Computed values

r²SCAN run on underdense amorphous InGaZnO4 of density 4.75 g/cm³, In atom (bonded to 4 O; to 5 O without the defect; 2.17 Å from the defect) at an O vacancy (charge +2; the missing O was bonded to 1 In, 1 Ga and 1 Zn; nearest metals Zn at 1.9 Å, In at 2.2 Å, Ga at 2.5 Å, Ga at 3.2 Å and Ga at 3.3 Å) (remark: such values missed their lab check, which had only other elements; a learned potential made the glass) finished: quadrupole coupling C_Q of ¹¹⁵In = -209 MHz, field-gradient asymmetry η = 0.10